Computed values

At the HSE06 level, Lu on Hf's site next to Sn on Hf's site in monoclinic HfO2 in P21/c (charge 0, spin 1/2, about C1 symmetry, nucleus: O with 1 Sn at 2.01 Å, 1 Hf at 2.10 Å, 1 O at 2.24 Å and 1 Lu at 2.39 Å, 2.24 Å from the atom with the most spin) shows an isotropic ¹⁷O HFCC of -41.5 MHz, an electron–nuclear dipolar coupling constant T for ¹⁷O (A∥ = A_iso + 2T) of -61.3 MHz, an e²qQ/h for ¹⁷O of 6.87 MHz, a quadrupolar asymmetry parameter ηQ of 0.83, a net spin within the atom's Voronoi cell of 0.378 electrons and a s-orbital spin population in the atom's PAW sphere of 0.008 electrons.